Calculated properties

amorphous InGaZnO4 (cooled at 270 K/ps), H atom (neighbours Ga at 1.64 Å (which has 3 O), In at 2.22 Å (4 O), In at 2.38 Å (5 O); nearest O at 2.60 and 2.63 Å) at an O vacancy holding two H (charge 0; as two H on metals; the missing O was bonded to 2 In, 1 Ga and 1 Zn; nearest metals Ga at 1.8 Å, In at 2.2 Å, In at 2.3 Å, Zn at 2.3 Å and In at 3.6 Å) by LAK on r²SCAN geometries (remark: such values missed their lab check, which had only other elements; a learned potential made the glass) -> ²H QCC (C_Q) 0.058 MHz, electric field gradient asymmetry parameter 0.23